Computed values

According to r2SCAN with HSE06 band edges, interstitial F in bixbyite In2O3 (space group Ia-3) (remark: a lower state may be missing; the guest may have taken a host atom's site; a further charge may be stable) has a highest stable defect charge state of 1 e.
According to HSE06 hybrid DFT, Te incorporated on the Sb sublattice in cubic Al8As7Sb (space group F-43m) (chemically ordered alloy) (remark: this method missed its lab check) has a highest stable defect charge state of 1 e and a minimum stable charge q_min of 0.00 e.
According to DD-RSH-CAM, Au on La's site in rhombohedral LaAlO3 (space group R-3c) (remark: a charge may not be stable; the carriers may be the host's own) has a highest stable defect charge state of 2 e.
At the HSE06 hybrid DFT level, Ti on Si's site in diamond cubic Si (space group Fd-3m) (remark: this method missed its lab check) shows a highest stable defect charge state of 0.00 e and a minimum stable charge q_min of -1 e.
According to DD-RSH-CAM, interstitial Cr in rock salt PbSe (remark: a lower state may be missing; a charge may not be stable; a further charge may be stable; this method missed its lab check) has a highest stable defect charge state of 2 e.
According to DD-RSH-CAM, Fe incorporated on the Zn sublattice in orthorhombic MgO2Zn (space group Pmc21) (chemically ordered alloy) (remark: this method missed its lab check) has a highest stable defect charge state of 3 e and a minimum stable charge q_min of 0.00 e.
According to r2SCAN with HSE06 band edges, Mg incorporated on the Ba sublattice in rhombohedral BaO3Ti (remark: the carriers may be the host's own; a charge may not be stable; a further charge may be stable) has a highest stable defect charge state of 2 e.
According to HSE06 hybrid DFT, interstitial Ti in trigonal Te (space group P3121) (remark: a lower state may be missing; a charge may not be stable; a further charge may be stable; this method missed its lab check) has a highest stable defect charge state of 3 e.
According to dielectric-dependent range-separated hybrid r2SCAN, Ti_Mo in free-standing monolayer 2H-MoS2 under 4% biaxial tensile strain has a most positive thermodynamically stable charge of 0.00 e and a most negative thermodynamically stable charge of -1 e.
According to r2SCAN+rVV10 with HSE06 band edges, interstitial Au in galena (PbS) (space group Fm-3m) (remark: a lower state may be missing; this method missed its lab check) has a highest stable defect charge state of 1 e and a minimum stable charge q_min of 0.00 e.
At the r2SCAN with HSE06 band edges level, Ba on Ta's site in Aurivillius-phase SrBi2Ta2O9 (space group Cmc21) shows a highest stable defect charge state of 1 e and a minimum stable charge q_min of -3 e.
At the r2SCAN with HSE06 band edges level, interstitial Ta in bixbyite O3Sc2 (remark: a lower state may be missing) shows a highest stable defect charge state of 5 e and a minimum stable charge q_min of -1 e.